Ni4CaO8 in R-3m, rhombohedral / PW91 / largest spin moment on one atom: 1.213 μB